Computed values

iridium triarsenide (IrAs₃) (space group Im-3), point defect Os_Ir, 1 out of 8 | r2SCAN | unit cell dimension a 8.515 Å | mean distance between the dopant and its 6 nearest neighbours 2.440 Å | per-atom volume change ΔV/V0 0.040 %
L12 titanium trialuminide, point defect Li_Al, 1 out of 24 | r2SCAN | unit cell dimension a 3.954 Å | mean distance between the dopant and its 12 nearest neighbours 2.786 Å | per-atom volume change ΔV/V0 -0.148 %